Simulation summary

Sn_W + H adatom pair in a suspended 2H-WSe2 monolayer / HSE06 (remark: the same atoms are lower as another defect; such sites, shapes and spins missed their lab check) / distance from the Sn atom to its nearest neighbour, Se (charge +1): 2.56 Å / Bader charge of the Sn atom (charge +1): 1.18 e / distance from the H atom to its nearest neighbour, Se (charge +1): 1.48 Å / height of the H atom above the sheet's outer atomic plane (charge +1): 1.22 Å / Bader charge of the H atom (charge +1): -0.06 e / net spin moment (charge 0): 1 μB
indium zinc oxide (amorphous, 2 In per 1 Zn), O atom (neighbours In at 2.09 Å (which has 6 O), In at 2.19 Å (6 O), In at 2.25 Å (5 O); 2.56 Å from the defect) at interstitial H (charge -1; as H on metal; nearest metals In at 1.8 Å, In at 1.9 Å, Zn at 2.6 Å, In at 3.2 Å and Zn at 3.5 Å) / LAK on r²SCAN geometries (remark: such values missed their lab check; a learned potential made the glass; usually not the lowest form at this charge) / quadrupole coupling C_Q of ¹⁷O: 3.46 MHz / field-gradient asymmetry η: 0.38